{"compound": "rhombohedral In4BP5", "space_group": "R3m, no. 160", "system": "on the lattice of Ga4BP5", "method": "vdW-DF2", "computed band gap [eV]": 0.00}
{"compound": "orthorhombic WCoFe6", "space_group": "Fmmm, no. 69", "method": "HSE", "remark": "doubtful: it relaxed to a cell whose proportions differ from the given one's by over 8%", "computed band gap [eV]": 0.00}
{"compound": "orthorhombic BeZn3Se2Te2", "space_group": "Pmm2, no. 25", "method": "r2SCAN0", "computed band gap [eV]": 3.34}
{"compound": "tetragonal ZrTa2Fe3", "space_group": "P4/mmm, no. 123", "system": "no spin", "method": "TM", "computed band gap [eV]": 0.00}
{"compound": "tetragonal HfTi2Zn3", "space_group": "P4/mmm, no. 123", "method": "DFT-LDA", "computed band gap [eV]": 0.00}
{"compound": "cubic ZrIrCo4", "space_group": "F-43m, no. 216", "system": "+1.5% uniaxial strain along [001], other dimensions held", "method": "HISS", "computed band gap [eV]": 0.00}
{"compound": "tetragonal Co4Pt5Cu", "space_group": "P4/mmm, no. 123", "system": "+1% biaxial strain in the (001) plane", "method": "r²SCAN", "computed band gap [eV]": 0.00}
{"compound": "monoclinic Cu2MnSiS3Se", "space_group": "Cm, no. 8", "system": "at 7.5 GPa", "method": "PBEsol+SOC", "computed band gap [eV]": 0.40}